We ran DFT (r2SCAN) on the (0 1 0) surface of orthorhombic Sb$_4$Se$_3$Te$_3$ (space group Immm, #71) (9.1-Å-thick slab) and found that its specific surface energy is 0.15 J/m^2. When the (110) surface of Mg4La2AuAg (space group Amm2) (6.0 Å film) is calculated with DFT (PBEsol) (remark: doubtful), the density of states within about 0.2 eV of the Fermi energy is 0.861 states/eV per atom. When rhombohedral K2NaYI6 (space group R3) is calculated with ωB97X, the calculated largest energy gap near the Fermi level is 9.064 eV and the calculated energy separation between the highest filled and lowest empty states is 9.064 eV. When Hf at the Sb position (HfSb) in famatinite (Cu$_3$SbS$_4$) (on 1 of 4 sublattice sites) is calculated with DFT (PBEsol), the energy of substitution is -3.35 eV.